DFT results

According to r2SCAN, the (11-20) surface of Ba2AgAuAs2 (P-6m2) (6.8 Å film) has a conduction band minimum below the vacuum level of 3.5 eV. According to HSE06, the (010) surface of RbO₃ (P2₁/c) (11.3 Å film) (remark: doubtful: this k-mesh is coarse for a metal) has a conduction band minimum below the vacuum level of 4.0 eV. According to r2SCAN, the (110) surface of Zn₂Cs₂STe₂ (C2/m) (8.2 Å film) has a conduction band minimum below the vacuum level of 1.3 eV. At the PBEsol level, the (11-20) surface of AlGeP (P3m1) (7.8 Å film) shows a conduction band minimum below the vacuum level of 4.6 eV.